[r2SCAN with HSE06 band edges] benitoite-type BaSi4O9, Si self-interstitial: transition level ε(0/-1) measured from the VBM = 4.99 eV, transition level ε(0/-1) measured down from the CBM = 1.20 eV, transition level ε(-1/-2) measured from the VBM = 5.10 eV, transition level ε(-1/-2) measured down from the CBM = 1.09 eV
[DFT-HSE06] Te2O5 [P2_1, No. 4], vacancy on the O sublattice, on the 2a site, fractional coordinates 0.17, 0.58, 0.79 (remark: further charges may be stable): transition level ε(+2/0) measured from the VBM = 1.34 eV, transition level ε(+2/0) measured down from the CBM = 1.83 eV, transition level ε(0/-1) measured from the VBM = 2.30 eV, transition level ε(0/-1) measured down from the CBM = 0.86 eV, transition level ε(-1/-2) measured from the VBM = 3.15 eV, transition level ε(-1/-2) measured down from the CBM = 0.02 eV
[DFT-HSE06] alpha-quartz SiO2 [P3221], As on Si's site next to interstitial F: transition level ε(+1/0) measured from the VBM = 0.21 eV, transition level ε(+1/0) measured down from the CBM = 7.57 eV
[r2SCAN+rVV10 with HSE06 band edges] Al2SiTe [I-42d, No. 122], Ti on the Al site: transition level ε(+1/0) measured from the VBM = 0.63 eV, transition level ε(+1/0) measured down from the CBM = 0.95 eV, transition level ε(0/-1) measured from the VBM = 1.27 eV, transition level ε(0/-1) measured down from the CBM = 0.31 eV